Relaxed structures from a DFT study of a free-standing 0.62 nm thick (111) film of NiSi2 (Fm-3m); 6 atomic layers, both faces Si-terminated and cut 0.78 Å above the next Ni layer

They can include metastable forms, forms that only their symmetry keeps from distorting, and reference structures, such as a clean host or a free molecule. Many lattices were held, and may come from another functional.

A film (2 Ni and 4 Si atoms, spin-polarized), relaxed in r2SCAN:
6
Lattice="3.8064 0 0 1.9032 3.2965 0 0 0 19.7" pbc="T T F"
Si 0 0 7.641
Ni 3.806 2.198 8.342
Si 1.903 1.099 9.035
Si 3.806 2.198 10.665
Ni 1.903 1.099 11.358
Si 0 0 12.059
